{"compound": "α-cristobalite SiO2(101) with 4.9 NH2 per nm²", "system": "band of the Si-N stretch of NH2 bonded to Hf and Si (2 modes per cell) at the reacting site after the step N-H* + HfCl4 → N-HfCl3* + HCl, 1.6 nm² cell", "method": "HSE06-D3(BJ)", "remark": "not checked against measurements; one of several forms of this termination; the product may have lower forms", "IR band intensity per simulation cell (electric field along the surface normal) [km/mol]": 47}